Simulation summary

crystal & space group & system & theory & volume [Å^3/atom] \\
\hline
Cd₂Zn₄S₂TeSe₃ & Cm & +2% uniaxial strain parallel to [001] & PET-OMAD-S+D3(BJ) (machine-learned potential) & 23.4 \\